{"compound": "monoclinic zirconium dioxide", "system": "pair made of Zr-site Sr and Zr-site Ta (Sr_{Zr}–Ta_{Zr}), charge 0, spin 1/2, about C1 symmetry, nucleus: Zr with 7 O at 1.98 to 2.47 Å, 2.1 Å from the atom with the most spin", "method": "PBEsol on HSE06 geometries", "remark": "this charge is never the stable one; the isotropic part lacks core polarization", "⁹¹Zr anisotropic hyperfine coupling constant b (A∥ = a + 2b) [MHz]": -1.25}